Calculated properties

VCoGe2 (P4/nmm), +0.5% biaxial strain in the (001) plane by SevenNet-l3i5 (machine-learned potential) -> strain energy E_s 0.487 meV atom⁻¹, mean in-plane stress (negative in compression) 1.096 GPa